DFT results

Calculations on the reaction N-H* + AlHMe2 → N-AlHMe* + CH4 (AlHMe2 = hydridodimethylaluminium) on a-Si3N4 with an areal density of 4.3 per nm² for NH2 and 4.3 per nm² for NH (in-plane cell area 1.16 nm²) with r2SCAN+rVV10 (remark: its edge-sharing tetrahedra may be unusually reactive; one patch of a glass that a learned potential made; the slab has a lower form) yield a length of the new Al-N bond in the product of 1.86 Å.